Computed values

According to LAK on r2SCAN geometries, an O atom (bonded to 2 In and 2 Ga; 2.57 Å from the defect) at an O vacancy holding one H (charge -1; as H on metal; the missing O was bonded to 1 In, 2 Ga and 1 Zn; nearest metals Ga at 1.8 Å, Ga at 2.2 Å, In at 2.5 Å, Ga at 3.0 Å and Zn at 3.2 Å) in amorphous In-Ga-Zn-O (In:Ga:Zn = 3:2:1) (remark: such values missed their lab check; a learned potential made the glass; it may ionize in a larger cell; metals trap two of the electrons, and in HSE06 such forms are almost never as stable as charge +1; includes a lasting rearrangement of the glass) has a ¹⁷O NMR quadrupolar coupling parameter C_Q of 3.15 MHz. According to LAK ΔSCF on r2SCAN geometries, the nearest metal to an H on metal at an O vacancy holding one H (charge -1; with two electrons trapped on metals) in amorphous In-Ga-Zn-O (In:Ga:Zn = 4:1:1) (remark: not checked against measurements; a learned potential made the glass; most sites may ionize in a larger cell; some sites aren't minima in HSE06; some sites include a lasting rearrangement of the glass; most sites are probably less stable than at charge +1) has a 1-sigma scatter of the In 3d core-electron binding energy shift (ΔCEBE) across 13 sites where the atom concerned is indium of 0.17 eV. According to HSE06-D3(BJ) on r2SCAN+rVV10 geometries, one C atom on free-standing graphene with a divacancy whose 4 rim atoms are replaced by N and O in turn (remark: r2SCAN+rVV10 missed the one such barrier measured; only between two bound sites, not for getting free; assumes that the spin changes freely; leaving the opening costs more; changing places with one of the sheet's atoms may be far easier; partly strain, at r2SCAN+rVV10's lattice constant) has an energy barrier from its landing spot through the sheet to the opposite side of 1.02 eV. At the PBEsol on r2SCAN geometries level, the Si interstitial in Mo2C (space group #60) (remark: not checked against measurements) shows a heat of solution of Si from bulk silicon of 3.49 eV. At the rev-vdW-DF2 level, the reaction Ni(iPr-dad)2* → Ni(CH3CH(CH3)NCHCHNC(CH3)CH3)(iPr-dad)* + H* on Ni/Si-terminated NiSi(111) precovered with 2.6 H per nm² (1.54 nm² cell, iPr-dad: 1,4-diisopropyl-1,4-diazabutadiene) shows a length of the breaking C-H bond in the transition state of 1.52 angstrom, a modulus of the imaginary harmonic frequency of the transition structure on a rigid slab of 635 cm-1, a Q_ads^TS (Bader, net) of -0.53 e and an E_ZPE(TS) − E_ZPE(IS) of -0.17 eV. According to r2SCAN+rVV10, the reaction Si-O + HBr → Si-Br + H-O of one molecule with one Si-O bond in organosilicate glass (SiCOH) with one methyl group to three Si (modelled as Si30C10O55H30) (at one 1.62 Å bond picked as typical, with the attacked Si bonded to 4 O, and the leaving O to 2 Si at an angle of 137° to the bond, in the product) (remark: the glass is a bond-switching model; the attacked bond doesn't fully break) has a separation between the Si under attack and the departing O of 1.93 angstrom, a distance from the molecule-derived Br to the attacked Si site of 2.32 angstrom, a Br(molecule)–H(transferred) distance of 3.69 angstrom and a distance of the transferred hydrogen atom from the leaving oxygen atom of 1.00 angstrom. At the transition-state theory with Eckart tunneling on PBE0-D3(BJ)//ωB97X-D3(BJ) level, the gas-phase abstraction Co(tmeda)Cl2 + O → Co(CH3N(CH2)CH2CH2N(CH3)CH3)Cl2 + OH (tmeda: tetramethylethylenediamine) (remark: not checked against measurements; a far lower saddle may exist; overstated, as the saddle lies below the reactants; the pair may be trapped as a complex) shows a lg(k/cm³ molecule⁻¹ s⁻¹) for reaction on the quartet spin surface at 100 °C and p → ∞ of -9.2, a lg(k/cm³ molecule⁻¹ s⁻¹) for reaction on the quartet spin surface at 200 °C and p → ∞ of -9.2, a lg(k/cm³ molecule⁻¹ s⁻¹) for reaction on the quartet spin surface at 300 °C and p → ∞ of -9.2 and a lg(k/cm³ molecule⁻¹ s⁻¹) for reaction on the quartet spin surface at 400 °C and p → ∞ of -9.1. According to r2SCAN on r2SCAN+rVV10 geometries, the reaction Si-O + H2S → Si-SH + H-O of one molecule with one Si-O bond in amorphous silicon oxycarbide with 9% C and no H (modelled as Si42C10O64) (at one 1.66 Å bond picked as typical, with the attacked Si bonded to 3 O and 1 C, and the leaving O to 2 Si at an angle of 129° to the bond) (remark: not checked against measurements; the glass is a bond-switching model) has an energy of the pre-reaction complex relative to the gas-phase molecule and the bare glass of -0.11 eV. According to r2SCAN, oxygen vacancy (V_O) in the vicinity of the SiO2/GaN(1-100) interface (2.3 Å deep in the a-SiO2 layer measured from interface 1, bonded to 2 Si) (remark: one site in one model; the same calculation in HSE06 missed its lab check) has an effective electron correlation energy, U_eff, of the defect in charge state +1 of -0.82 eV. According to r2SCAN, an O atom (bonded to 1 Ga and 3 Zn; 2.86 Å from the defect) at an O vacancy (charge 0; the missing O was bonded to 1 Ga and 2 Zn; nearest metals Ga at 1.5 Å, Zn at 1.5 Å, Zn at 1.9 Å, Ga at 3.0 Å and Zn at 3.3 Å) in amorphous gallium zinc oxide with an atomic Ga:Zn ratio of 1:2 (remark: not checked against measurements; a learned potential made the glass; with the core hole its sign may differ) has an initial-state O 1s core-level shift (CLS) from the mean O binding energy in the defect-free film of -0.13 eV and an initial-state chemical shift of the O 1s XPS binding energy from the same atom's defect-free value of 0.10 eV. According to HSE06 on r2SCAN geometries, an O atom (bonded to 3 In and 1 Zn; to 2 In and 1 Zn without the defect; 2.50 Å from the defect) at interstitial H (charge -1; as H on metal; nearest metals In at 1.9 Å, In at 2.0 Å, Zn at 2.3 Å, Zn at 2.8 Å and In at 3.2 Å) in amorphous In-Ga-Zn-O (In:Ga:Zn = 3:1:2) (remark: such values missed their lab check; a learned potential made the glass; usually not the lowest form at this charge) has a ¹⁷O NMR quadrupolar coupling parameter C_Q of 3.38 MHz. According to LAK on r2SCAN geometries, an O atom (bonded to 1 In, 1 Ga and 1 Zn; 2.68 Å from the defect) at interstitial H (charge -1; as a hydroxyl; nearest metals Ga at 2.6 Å, Ga at 2.7 Å, In at 2.7 Å, In at 2.8 Å and In at 3.2 Å) in amorphous In-Ga-Zn-O (In:Ga:Zn = 3:1:1) (remark: such values missed their lab check; a learned potential made the glass; metals trap two of the electrons, and in HSE06 such forms are almost never as stable as charge +1) has a ¹⁷O NMR quadrupolar coupling parameter C_Q of 4.11 MHz. According to r2SCAN-D4//ωB97X-D3(BJ), the gas-phase dissociative ionization e⁻ + YCl2(NHtBu) → YCl(NHtBu) + Cl⁺ + 2 e⁻ (remark: not checked against measurements) has a 0 K thermochemical threshold energy of 18.42 eV. At the PBE0-D3(BJ)//ωB97X-D3(BJ) level, the insertion RhCl3(g) + SiHCl(g) → Rh(SiHCl2)Cl2(g) (remark: the same calculation in ωB97M-V missed its lab check on transition metals' reaction enthalpies; a ground state's spin is unsure) shows a ΔH of reaction at 298 K of -382.0 kJ/mol. According to one-shot HSE06 on r2SCAN+rVV10 orbitals and geometries, a T-phase (P42/nmc) Hf0.5Zr0.5O2 (100) film with 8 layers of metal ions and vacuum on both sides (Miller indices for a 3.6 × 3.6 × 5.2 Å cell, alternating Hf and Zr planes, 1 × (3 O → 2 N) per face per 37 Å² cell) (remark: not checked against measurements; it may have no barrier to the lower form; only metastable) has a γ_surf (mean of both faces, relative to the crystal and free NH3 and H2O at 0 K) of 3.2 J/m2 and a relative energy (references: monoclinic P21/c bulk, free NH3 and free H2O, 0 K) of 1060.6 meV per cation. According to HSE06 on r2SCAN geometries, an O atom (bonded to 3 In and 1 Zn; 3.17 Å from the defect) at an O vacancy holding one H (charge -1; as H on metal; the missing O was bonded to 2 In and 2 Zn; nearest metals Zn at 2.1 Å, Zn at 2.2 Å, In at 2.5 Å, In at 2.5 Å and In at 3.2 Å) in amorphous indium zinc oxide with an atomic In:Zn ratio of 2:1 (remark: such values missed their lab check; a learned potential made the glass; the structure isn't a minimum in HSE06; it may ionize in a larger cell; metals trap two of the electrons, and in HSE06 such forms are almost never as stable as charge +1; includes a lasting rearrangement of the glass) has a ¹⁷O NMR quadrupolar coupling parameter C_Q of 2.41 MHz. According to HSE06 on r2SCAN geometries, an excess Co atom in BPSG with B:P:Si = 3:2:14 (in charge state -1, EF = (E_VBM + E_CBM)/2, averaged over the most favourable site per cell) (remark: not checked against measurements; the glass is a bond-switching model) has an E_sol vs. isolated Co atom of -0.53 eV. According to PBEsol, AlCo (space group #221) (constant hydrostatic P = −2 GPa, tension ∥ [111], other σij relaxed, σ and ε referenced to the state under P alone) has a true axial stress σt under 1% tensile strain of 3.32 GPa, a true axial stress σt under 2.5% tensile strain of 7.77 GPa, a true axial stress σt under 5% tensile strain of 13.8 GPa, a true axial stress σt under 7.5% tensile strain of 18.5 GPa, a true axial stress σt under 10% tensile strain of 22.0 GPa and a true axial stress σt under 12.5% tensile strain of 24.5 GPa. According to r2SCAN, the recoil ejection of HF from the surface of free-OH-terminated a-SiO2, reconstructed, then dosed with HF at 5.5 nm⁻² (HF kicked as a whole along the outward surface normal, no covalent bonds to the surface, F 2.78 Å below the highest atom, 1.45 nm² cell, 0 K) (remark: not checked against measurements; a learned potential made the glass) has an energy required to fully detach neutral HF without re-optimisation of either fragment of 0.75 eV. At the RPBE + transition-state theory with a kT/h prefactor level, an O vacancy near the interface of amorphous Al2O3 on ZnO(11-20) (5.3 Å into the amorphous Al2O3 from interface 1, total charge 0, reaction: the O vacancy + H2 → 2 H on its cations) (remark: one path at one site in one model; not checked against measurements) shows a log₁₀ of the forward reaction rate (s⁻¹) including zero-point energy at 125 °C of 4.6, a log₁₀ of the forward reaction rate (s⁻¹) including zero-point energy at 400 °C of 8.2, a decadic logarithm of the ZPVE-corrected rate constant of the reverse reaction in s⁻¹ at 125 °C of -7.9 and a decadic logarithm of the ZPVE-corrected rate constant of the reverse reaction in s⁻¹ at 400 °C of 0.9. At the r2SCAN + T-matrix and Boltzmann transport level, Ti on Ga's site in zinc-blende GaAs (space group F-43m) (charge -1, 2 unpaired electrons, no free-carrier scattering, 1e20 defects/cm³) (remark: this method missed its lab check on dopants that give free carriers; leaves out scattering by the defect's spin or reorientation) shows a κL (300 K, defect mass perturbation only) of 40.6 W/(m K). At the r2SCAN on HSE06 geometries level, Ta on the Hf site next to Sr on the Hf site in ferroelectric orthorhombic HfO2 (charge 0, spin 1/2, about C1 symmetry, nucleus: O with 1 O at 2.08 Å and 4 Hf at 2.19 to 2.31 Å, 2.08 Å from the atom with the most spin) (remark: this charge is never the stable one; the electron may be partly the host's own) shows a CQ(¹⁷O) of -5.25 MHz and an integrated spin magnetization in the atom's Voronoi volume of 0.349 electrons. According to binary-encounter-Bethe (BEB) theory on G0W0 levels//ωB97X-D3(BJ), gaseous SiF2(OMe) (name: difluoro(methoxo)silicon) (remark: this method missed its lab check) has a total electron-impact ionization cross section at the peak of 9.23 Å². According to RPBE on r2SCAN+rVV10 geometries, a short-circuited Mo(110)/wurtzite Al0.67Sc0.33N(0001)/Mo(110) capacitor (8 cation planes thick, ordered alloy with zigzag chains of the rarer cation, bcc Mo strained to fit the film, abrupt single-domain model, with Nb in place of the metal of the electrode's first plane at its top interface) (remark: not checked against measurements; such voltages were far off in lab checks, mostly with the wrong sign) has an internal bias voltage at zero displacement field (top minus bottom electron barrier height) of -0.20 V.